Calculated properties

CsLiCd<sub>3</sub>O<sub>4</sub> [#8] was studied in MACE-MPA-0 (machine-learned potential), where its formation energy equals -1.31 eV per atom.
Within rVV10, Sn7Ge3Si2 [P3m1] (remark: doubtful: it includes the strain energy of another functional's geometry) is found to have a formation energy of 0.11 eV per atom.
Within HSE06, Cs<sub>2</sub>BaSn<sub>2</sub>Te<sub>4</sub> [#12] is found to have a formation energy of -1.02 eV per atom.
EuAgBi [#186] was studied in SevenNet-0 (machine-learned potential), where its formation energy equals -0.62 eV per atom.
Within r2SCAN, ZrPtCoAl [F-43m] (remark: not the ground state) is found to have a formation energy of -0.86 eV per atom.
CdMg<sub>2</sub>Zn<sub>2</sub>STe<sub>4</sub> [#8] was studied in HSE06, where its formation energy equals -0.83 eV per atom.
Within r²SCAN-L, ZnAgSb [#129] (remark: doubtful: it includes the strain energy of another functional's geometry) is found to have a formation energy of 0.09 eV per atom.
Within HSE06, AgCuIn<sub>4</sub> [#123] is found to have a formation energy of -0.04 eV per atom.
Pb2CdSnSe4 [P2/m] was studied in PET-OMAD-S (machine-learned potential), where its formation energy equals -0.49 eV per atom.
CaZn2Al2 [I4/mmm] was studied in PBEsol, where its formation energy equals -0.30 eV per atom.
Ag<sub>3</sub>NbSe<sub>2</sub>Te<sub>2</sub> [#35] was studied in r2SCAN, where its formation energy equals -0.41 eV per atom.
HgCd<sub>4</sub>STe<sub>4</sub> [#160] was studied in PBEsol, where its formation energy equals -0.36 eV per atom.
scrutinyite (lead dioxide) was studied in LAK (remark: doubtful: it includes the strain energy of another functional's geometry), where its formation energy equals -1.01 eV per atom. Experiment gives it a formation enthalpy of -265.95 kJ/mol (α (columbite type)).
Na2InAlSe4 [I-4] was studied in LDA, where its formation energy equals -0.90 eV per atom.
Within r²SCAN-L, VMo [#65] is found to have a formation energy of -0.10 eV per atom.
Within r²SCAN+D3(BJ), CuAgB<sub>2</sub>O<sub>4</sub> [#5] is found to have a formation energy of -1.59 eV per atom.
HfTi<sub>3</sub>CN<sub>3</sub> [#221] was studied in r2SCAN, where its formation energy equals -1.73 eV per atom.
zinc orthostannate [#65] was studied in optB88-vdW, where its formation energy equals -1.66 eV per atom.
Within r2SCAN, CdGa4P4Te [R3m] is found to have a formation energy of -0.43 eV per atom.
Sc<sub>2</sub>RuPt [#123] was studied in r2SCAN, where its formation energy equals -1.07 eV per atom.
Within PBEsol, Bi<sub>2</sub>OS<sub>2</sub> [#12] (remark: doubtful: it includes the strain energy of another functional's geometry) is found to have a formation energy of -0.66 eV per atom.
In<sub>2</sub>AlPAs<sub>2</sub> [#156] was studied in PBEsol, where its formation energy equals -0.27 eV per atom.
Rb<sub>3</sub>TaTeSePo<sub>2</sub> [#8] was studied in rev-vdW-DF2, where its formation energy equals -0.74 eV per atom.
Within r²SCAN+rVV10+SOC, Na<sub>2</sub>LiRhCl<sub>6</sub> [#146] is found to have a formation energy of -1.63 eV per atom.
TaAu [#221] (m/n superlattice, m = 1, n = 1) was studied in PBEsol, where its formation energy equals 0.17 eV per atom.
TaGa<sub>2</sub> [#123] was studied in PET-OMat-S (machine-learned potential), where its formation energy equals -0.06 eV per atom.
Within SevenNet-0 (machine-learned potential), BaSrLaTaO<sub>6</sub> [#8] is found to have a formation energy of -3.13 eV per atom.
CaRu<sub>2</sub>SiGe [#107] was studied in optPBE-vdW, where its formation energy equals -0.60 eV per atom.
MoIr2Ga [P4/mmm] was studied in BEEF-vdW, where its formation energy equals -0.37 eV per atom.
Within MS2, Y<sub>2</sub>TeSeH<sub>2</sub> [#187] (remark: doubtful: it includes the strain energy of another functional's geometry) is found to have a formation energy of -1.45 eV per atom.
YAu<sub>2</sub>AgGa<sub>2</sub> [#164] was studied in r2SCAN, where its formation energy equals -0.54 eV per atom.
V3Ag4 [P6/mmm] was studied in r²SCAN+SOC, where its formation energy equals 0.32 eV per atom.